First-principles data

With ωB97M-V//ωB97X-D3(BJ), we obtain for the dissociation of an isolated GeCl2I2 molecule into GeClI2 and Cl⁻ upon capture of a free electron (remark: not checked against measurements) a 0 K thermochemical threshold energy of -0.01 eV.

With ωB97M-V//ωB97X-D3(BJ), we obtain for the gas-phase dissociative electron attachment e⁻ + SiMe2Br → SiMe2⁻ + Br (remark: not checked against measurements) a 0 K thermochemical threshold energy of 2.60 eV.

Calculations on the gas-phase dissociative ionization e⁻ + Mo(NtBu)2H2 → Mo(NtBu)H2 + NtBu⁺ (rearranged) + 2 e⁻ with r²SCAN-D4//ωB97X-D3(BJ) (remark: not checked against measurements; the double hybrid and the other functionals disagree) yield a 0 K thermochemical threshold energy of 10.96 eV.

With PBE0-D3(BJ)//ωB97X-D3(BJ), we obtain for the FeCl(CO)3⁻ + CO⁺ ion-pair channel of gas-phase FeCl(CO)4 under electron impact (remark: not checked against measurements; the double hybrid and the other functionals disagree) a 0 K thermochemical threshold energy of 12.27 eV.

Calculations on the gas-phase dissociative ionization e⁻ + GeMe3(CH2Ph) → GeMe3 + CH2Ph⁺ + 2 e⁻ with B2GP-PLYP-D3(BJ)//ωB97X-D3(BJ) (remark: not checked against measurements) yield a 0 K thermochemical threshold energy of 10.15 eV.

With ωB97M-V//ωB97X-D3(BJ), we obtain for the gas-phase dissociative electron attachment e⁻ + HfCpMe2 → HfCpMe + CH3⁻ (remark: not checked against measurements; spin-contaminated) a 0 K thermochemical threshold energy of 3.04 eV.

With ωB97M-V//ωB97X-D3(BJ), we obtain for the gas-phase dissociative ionization e⁻ + AlH3(PMe3) → AlH2(PMe3) + H⁺ + 2 e⁻ (remark: not checked against measurements) a 0 K thermochemical threshold energy of 17.14 eV.

Calculations on the gas-phase dissociative ionization e⁻ + WF4 → WF3⁺ + F + 2 e⁻ with r²SCAN-D4//ωB97X-D3(BJ) (remark: not checked against measurements; a ground state's spin is unsure) yield a 0 K thermochemical threshold energy of 13.83 eV.